ordered Ga0.5Al0.5P (R3m) | GFN1-xTB (tight binding) | atomic volume: 21.9 Å³/atom
Hf2GeSiO8 (Cmm2) | SevenNet-l3i5 (machine-learned potential) | softest optical mode frequency at q = 0 (negative if unstable): 108.7 cm^-1
In4SbAlN6 (P3m1) | PW91 | density of electronic states g(E) within roughly 0.4 eV on either side of the Fermi level: 0.149 states/eV per atom
zirconium disulphide (ZrS2) (P6_3mc) | optB86b-vdW | theoretical Eg: 0.97 eV [observed: ZrS2 (P-3m1): band gap 1.68 eV (n-type)]
Hf2Ti3N5 (I4/mmm), +3.6% uniaxial strain along [001], other dimensions held | DFT-PBE | nearest-neighbor distance averaged over all atoms: 2.157 Å | shortest N nearest-neighbour distance: 2.087 Å | longest N bond length in the first coordination shell: 2.460 Å
FeNi3 (R-3m), under biaxial strain of +3% in the (0001) plane | DFT-PBEsol | εzz (z normal to the (0001) plane): -1.629 %
ordered Ge0.5Si0.5O2 (P2_1), +0.5% [100] uniaxial strain | DFT-PBEsol | theoretical Eg (direct): 4.439 eV
MgBaNa2PNO8 (P3) | PBE0@PBE | theoretical Eg (direct): 7.403 eV
Rb2LuAgI6 (Fm-3m) | PBE+D3 | average electron effective mass: 0.22 m0
ordered AlP0.75Sb0.25 (Amm2) | DFT-PBEsol | average electron effective mass: 0.30 m0
GaSbSTe2, nanosheet | DFT-PBE (remark: without LO-TO splitting) | highest phonon wavenumber at q = 0 (without LO–TO splitting): 237 cm^-1
Ba2TiVS6 (P-3m1), +1.5% uniaxial strain along [11-20] | DFT-PBEsol | cell parameter a: 6.658 Å | lattice parameter c: 5.565 Å | mass density: 4.354 g/cm3 | nearest-neighbor distance averaged over all atoms: 2.559 Å | shortest Ba nearest-neighbour distance: 3.320 Å | longest Ba bond length in the first coordination shell: 3.441 Å
Y3AlN4 (Cmmm) | HSE06@PBE | theoretical Eg: 1.56 eV
Cu3Ni (I4/mmm), +2% uniaxial strain along [100] | DFT (LDA) | atomic volume: 10.8 Å³/atom
Pb2SbVO6 (Pmm2) | DFT-PBEsol | magnetic moment: 0.12 μ_B/atom
anatase titanium(IV) oxide (I4_1/amd), under biaxial strain of -1.5% in the (001) plane | DFT-PBEsol | ΔE vs. the undeformed cell: 4.507 meV/atom | ⟨σ∥⟩ (tension positive): -4.075 GPa